Computed values

At the r²SCAN level, HfZrTa2Si2 (I4mm) (remark: without LO-TO splitting) shows a highest optical phonon frequency at Γ of 361 cm⁻¹.
At the r²SCAN0+SOC level, BeAg2GeS4 (I-4) shows a calculated electronic band gap of 3.6 eV.